Computed values

## TiZr3SSe7 (P3m1), -0.5% biaxial strain in the (0001) plane
rVV10 results
density of electronic states g(E) within roughly 0.4 eV on either side of the Fermi level: 0.238 states/eV per atom
E_strain: 0.502 meV atom⁻¹
half-trace of the in-plane stress tensor (compression negative): -0.611 GPa

## TiW2N3 (P6_3mc, no. 186), in the unit cell of TiNb2N3
TM results
density of electronic states g(E) within roughly 0.4 eV on either side of the Fermi level: 0.521 states/eV per atom

## Sc3AgIr2 (P-3m1, no. 164)
PBEsol results
density of electronic states g(E) within roughly 0.4 eV on either side of the Fermi level: 0.501 states/eV per atom
alloy formation enthalpy from the Pm-3m parent compounds ScIr and ScAg: -8.932 meV atom⁻¹

## YSc3S4 (Pm-3m)
LDA results
density of electronic states g(E) within roughly 0.4 eV on either side of the Fermi level: 0.548 states/eV per atom

## Sc2ZrPd3 (Immm, no. 71)
r2SCAN results
density of electronic states g(E) within roughly 0.4 eV on either side of the Fermi level: 0.553 states/eV per atom
largest normal-mode wavenumber at the simulation cell's Brillouin-zone center: 222.9 cm-1

## Zr2GaN (Cm, no. 8)
PBEsol results
density of electronic states g(E) within roughly 0.4 eV on either side of the Fermi level: 0.380 states/eV per atom
largest normal-mode wavenumber at the simulation cell's Brillouin-zone center: 537.4 cm-1

## RbK3In4Pb2Sn2 (I4mm)
LDA results
remark: doubtful
density of electronic states g(E) within roughly 0.4 eV on either side of the Fermi level: 0.287 states/eV per atom

## BaCa3Ag4Sn4 (C2)
MS2 results
density of electronic states g(E) within roughly 0.4 eV on either side of the Fermi level: 0.333 states/eV per atom

## Ru5CoAl6 (P4/mmm)
LDA results
density of electronic states g(E) within roughly 0.4 eV on either side of the Fermi level: 0.742 states/eV per atom

## Pb2SiGe2C (P3m1, no. 156)
HSE03 results
density of electronic states g(E) within roughly 0.4 eV on either side of the Fermi level: 0.171 states/eV per atom
largest normal-mode wavenumber at the simulation cell's Brillouin-zone center: 591.6 cm-1
alloy formation enthalpy from the P3m1 parent compounds Pb2SiGe3 and Pb2SiC3: 84.81 meV atom⁻¹

## TiNi3 (Fmmm)
LDA results
density of electronic states g(E) within roughly 0.4 eV on either side of the Fermi level: 0.908 states/eV per atom

## Al8CoPtNi2 (C2/m)
WC results
density of electronic states g(E) within roughly 0.4 eV on either side of the Fermi level: 0.353 states/eV per atom

## YAgGa2Al (F222, no. 22)
WC results
density of electronic states g(E) within roughly 0.4 eV on either side of the Fermi level: 0.233 states/eV per atom

## BaSrRuCdO6 (Cm, no. 8)
AM05 results
density of electronic states g(E) within roughly 0.4 eV on either side of the Fermi level: 0.422 states/eV per atom
spin polarization near EF: 67.16 %
maximum atom-resolved spin moment: 1.234 μ_B

## Co3Al2Ga (P-3m1)
HSE06 results
density of electronic states g(E) within roughly 0.4 eV on either side of the Fermi level: 0.274 states/eV per atom

## SrCoCu2O4 (P4/mmm, no. 123)
PBEsol+SOC results
density of electronic states g(E) within roughly 0.4 eV on either side of the Fermi level: 0.534 states/eV per atom
maximum atom-resolved spin moment: 1.317 μ_B
magnitude of the largest atomic orbital magnetic moment: 0.146 μ_B